DFT results

We ran r²SCAN on SnAu₄Ag₅ (space group No. 12) and found that its absorption cross section per unit volume of a small sphere in water from 400 to 700 nm is 26 μm²/μm³ and its absorption cross section per unit volume of a small sphere in water from 700 to 1350 nm is 2.0 μm²/μm³. We ran r2SCAN+rVV10 on Rb2HgUCl6 (space group P21/m) and found that its shortest U–Cl distance is 2.61 Å, its shortest Rb–Cl distance is 3.25 Å and its shortest Hg–Cl distance is 3.34 Å. When CoNa₄Br₆ (space group No. 9) is calculated with r2SCAN+U+rVV10, the formation energy relative to the convex hull is 76 meV/atom and the calculated density is 3.15 g/cc. When GaCoFeGe (space group No. 216) is calculated with r²SCAN, the real part of the dielectric function at 633 nm is -2.7 and the imaginary dielectric function ε2(633 nm) is 22. We ran r²SCAN on Ga₅Cu₃Sr₂ (space group No. 115) and found that its real part of the dielectric function at 633 nm is -10 and its imaginary dielectric function ε2(633 nm) is 22. When NbPa₃Tl₄O₁₂ (space group No. 229) is calculated with HSE, the computed band gap is 3.50 eV. We ran r²SCAN on AlIrV₆ (space group No. 38) and found that its absorption cross section per unit volume of a small sphere in water from 400 to 700 nm is 9.8 μm²/μm³ and its absorption cross section per unit volume of a small sphere in water from 700 to 1350 nm is 2.8 μm²/μm³. We ran r2SCAN+rVV10 on RbNaYCl5 (space group C2/c) and found that its formation energy relative to the convex hull is 61 meV/atom, its cohesive energy of the solid is 4.06 eV atom⁻¹ and its calculated density is 2.52 g/cc. When Au₂YBa (space group No. 123) is calculated with r²SCAN, the ΔEf is -0.81 eV atom⁻¹. When Cu₂IrY₂ (space group No. 15) is calculated with r²SCAN, the N(EF) including spin-orbit coupling is 0.45 per eV per atom and the atomization energy per atom with SOC is 4.93 eV atom⁻¹. We ran r²SCAN on Au₂CuMg₃ (space group No. 65) and found that its real part of the dielectric function at 633 nm is -29 and its imaginary dielectric function ε2(633 nm) is 15. When GeAs₂Te₄ (space group No. 166) is calculated with GW (G0W0@HSE06), the computed band gap is 0.45 eV. We ran r2SCAN+SOC on AuS₂Br₂ (space group No. 2) and found that its energy separation of the spin-split valence bands is 0.00 meV, its linear-in-k valence-band spin-splitting parameter is 0.00 eV Å, its conduction-band spin splitting Δc is 0.00 meV and its linear spin-splitting coefficient of the conduction band is 0.00 eV Å. We ran r²SCAN on Au₆Ti₂Hf (space group No. 12) and found that its partial DOS of Hf 5d states at EF per eV and Hf atom is 0.96, its partial DOS of Ti 3d states at EF per eV and Ti atom is 1.47 and its partial DOS of Au 5d states at EF per eV and Au atom is 0.087. We ran r²SCAN on MnAu5Al2 (space group Pbam) and found that its mean atoms-in-molecules (AIM) charge on Mn is 1.02 e, its mean atoms-in-molecules (AIM) charge on Au is -0.92 e and its mean atoms-in-molecules (AIM) charge on Al is 1.80 e. When PdHf₂Ge₂ (space group No. 12) is calculated with r²SCAN, the ΔEf is -0.72 eV atom⁻¹. We ran r2SCAN+U on Ta₂CrMg₂O₈ (space group No. 2) and found that its shortest Ta–O distance is 1.82 Å, its shortest Mg–O distance is 1.98 Å and its shortest Cr–O distance is 2.00 Å. We ran HSE on PtFeTe₄ (space group No. 10) and found that its computed band gap is 0.00 eV. We ran r²SCAN on Mg2AgGa2 (space group P4/mbm) and found that its CIELAB lightness is 84, its CIELAB a* (+ red, − green) is -2, its CIE b* is -7 and its chroma (C*ab) is 7. We ran r²SCAN on Zn₆Cu₂Mg (space group No. 71) and found that its ε2^inter(0.5 eV) is 87, its ε2^inter(0.75 eV) is 59, its ε2^inter(1 eV) is 37, its ε2^inter(1.25 eV) is 16, its ε2^inter(1.5 eV) is 14 and its ε2^inter(2 eV) is 23. We ran r²SCAN on Al₄AuCu₃La₂ (space group No. 115) and found that its hyperbolic window width is 0.00 eV and its average interband ε₂ between 800 and 2500 nm is 33. When WNiYNaO₆ (space group No. 4) is calculated with r2SCAN+U, the logarithmic volume derivative of the magnetic moment is 0.01 and the bulk modulus −V(∂P/∂V) is 150 GPa. When Pd₄LaSrSi₄ (space group No. 123) is calculated with r²SCAN, the magnitude of CQ(La) is 1.64 MHz, the highest ν_NQR(La) is 0.352 MHz, the zz component of the Pd electric-field-gradient tensor in its principal axis system is 1.87 ×10²¹ V/m², the EFG asymmetry (Pd) is 0.21, the magnitude of CQ(Pd) is 29.9 MHz and the highest ν_NQR(Pd) is 8.89 MHz. We ran r²SCAN on SnNb6S8 (space group P-3) and found that its cell volume per atom is 18.1 A^3/atom.